DFT results

r2SCAN meta-GGA gives NpBa3O6 in C2/m an E_f of -3.19 eV atom⁻¹. Measurements on NpBa3O6 (phase not stated) find a formation enthalpy of -3085.6 kJ/mol (single crystal, 298 K). r2SCAN meta-GGA gives AlPtPdNi in Pmmm a saturation magnetic polarisation Js of 0.17 T and a spin polarization at the Fermi level of -64 %. r²SCAN+rVV10 gives CePb2KSe4 in P2/m a volume of 29.6 A^3/atom. r²SCAN+rVV10 predicts that TaCuRb2S4 in Fddd has an occupied S 3p band centre relative to the VBM of -2.44 eV. HSE06 hybrid DFT predicts that TaSrKS4 in P2_1/m has a computed Eg (direct) of 3.39 eV, a computed SOC-corrected band gap of 3.39 eV and a computed lowest direct bandgap including spin-orbit interaction of 3.39 eV. r²SCAN+rVV10 predicts that EuTeO3I in P2_1/c has an energy above the ground-state hull of 0.0 meV per atom, a crystal binding energy relative to isolated atoms of 4.41 eV atom⁻¹, a calculated density of 6.23 g/cm³ and a formation energy with SOC of -1.929 eV atom⁻¹. r2SCAN meta-GGA predicts that Ba9Pt2Au4 in P-3c1 has a N(EF) including spin-orbit coupling of 0.63 per eV per atom. r2SCAN meta-GGA gives Ti2Pt9Sb in P4/mmm a 3d-projected local density of states at the Fermi level per eV per titanium atom of 0.78, a 5d-projected local density of states at the Fermi level per eV per platinum atom of 0.46, a 5s-projected local density of states at the Fermi level per eV per antimony atom of 0.035 and a 5p-projected local density of states at the Fermi level per eV per antimony atom of 0.97. r2SCAN meta-GGA predicts that Nb8Ta3 in C2/m has a distance between nearest niobium atoms of 2.80 Å and a nearest-neighbour Ta–Nb distance of 2.83 Å. r2SCAN meta-GGA predicts that Ga3In3AuGe2 in P-62m has a reflectance at a wavelength of 450 nm of 81 %, a reflectance at a wavelength of 550 nm of 82 %, a reflectance at a wavelength of 633 nm of 80 % and a reflectance at a wavelength of 650 nm of 80 %. r2SCAN meta-GGA predicts that AgSbSe2F6 in C2/c has a computed lowest direct bandgap including spin-orbit interaction of 1.98 eV. r2SCAN meta-GGA gives Zn4IrZr5 in P4/mmm a N(EF) including spin-orbit coupling of 0.41 per eV per atom and a cohesion energy calculated with SO coupling of 4.45 eV atom⁻¹.